Simulation summary

| formula | system | theory | breaking Pt–C bond length [Å] | Mayer bond order of the breaking Pt–C bond | bond-forming Pt···Si distance [Å] | BO_Mayer(Pt–Si) of the forming bond | bond-forming Si···C distance [Å] | BO_Mayer(Si–C) of the forming bond |
|---|---|---|---|---|---|---|---|---|
| saddle point for gas-phase formation of Pt(SiF<sub>2</sub>CH<sub>3</sub>)(CH<sub>3</sub>)(CO)<sub>2</sub> from Pt(CH<sub>3</sub>)<sub>2</sub>(CO)<sub>2</sub> and SiF<sub>2</sub> by insertion | along the singlet reaction coordinate | ωB97X-D3(BJ) | 2.31 | 0.51 | 2.30 | 0.84 | 2.33 | 0.48 |